Calculated properties

NbW4S10 (space group Cm); r2SCAN+D3(BJ); density of states N(E) averaged over approximately E_F ± 0.4 eV 0.224 states/eV per atom
trigonal HfTa2Cr8Al (space group P3m1), Zr(Ta) defect (next to 12 Cr, 3 Hf and 1 Ta), 1 out of 6; HSE12; density of states N(E) averaged over approximately E_F ± 0.4 eV 0.428 states/eV per atom
tetragonal Sc4AsS4 (space group I4/m), Ge(As) defect, 1 out of 4; v2-sregTM; density of states N(E) averaged over approximately E_F ± 0.4 eV 0.313 states/eV per atom
YZr5In6 (space group Immm); r2SCAN+D3(BJ)-ATM; density of states N(E) averaged over approximately E_F ± 0.4 eV 0.661 states/eV per atom
Au4In3Sn2Sb (space group P3m1), neutral Sn vacancy (4-fold site), 30-atom cell; DFT-PBEsol; density of states N(E) averaged over approximately E_F ± 0.4 eV 0.384 states/eV per atom
cubic MgTi2O4, Mn(Ti) defect, dopant: Mn, 25%; LAK; density of states N(E) averaged over approximately E_F ± 0.4 eV 0.239 states/eV per atom; DOS spin polarization near E_F 83.70 %; total spin magnetic moment of the cell 7.003 μ_B; maximum local spin moment 4.476 μ_B
hexagonal TiNbGaC (space group P6_3mc), neutral V(Ga) defect, 32-site supercell; DFT-r2SCAN; density of states N(E) averaged over approximately E_F ± 0.4 eV 0.393 states/eV per atom
tetragonal Cs2NbClI5 (space group I4mm), Br(Cl) defect, 1 out of 4; HISS; density of states N(E) averaged over approximately E_F ± 0.4 eV 0.286 states/eV per atom
EuIrAl4Si2 (space group P4/mmm); DFT-HSE06; density of states N(E) averaged over approximately E_F ± 0.4 eV 0.204 states/eV per atom; DOS spin polarization near E_F 6.41 %; maximum local spin moment 6.923 μ_B
tetragonal La2Ta2O5Se2 (space group I4/mmm); SOGGA; density of states N(E) averaged over approximately E_F ± 0.4 eV 0.344 states/eV per atom
monoclinic TiCuAl2 (space group Cm), Ta(Ti) defect, 1 out of 9; DFT-PBEsol; density of states N(E) averaged over approximately E_F ± 0.4 eV 0.622 states/eV per atom
tetragonal BaPd3Ga4 (space group P4/mmm), neutral V(Ga) defect, 32-site supercell; HISS; density of states N(E) averaged over approximately E_F ± 0.4 eV 0.345 states/eV per atom
rhombohedral Ti4W4C5 (space group R3m), Hf(Ti) defect (3-fold site), 1 out of 8; DFT-r2SCAN; density of states N(E) averaged over approximately E_F ± 0.4 eV 0.440 states/eV per atom
Sc5Rh4Sn (space group P4/mmm), neutral Rh-on-Sn antisite, 40-atom cell; DFT-r2SCAN; density of states N(E) averaged over approximately E_F ± 0.4 eV 0.408 states/eV per atom
rhombohedral Sc2Cu3Ga (space group R-3m), Si(Ga) defect, 1 out of 4; WC; density of states N(E) averaged over approximately E_F ± 0.4 eV 0.830 states/eV per atom
orthorhombic Nb2WVS8 (space group Pmm2), neutral Vac(Nb) defect (site 2 of 2), 24-site supercell; DFT-r2SCAN (remark: doubtful: the cells may be in different spin or electronic states, so their differences needn't come from the stated change); density of states N(E) averaged over approximately E_F ± 0.4 eV 0.313 states/eV per atom; total spin magnetic moment of the cell 2.084 μ_B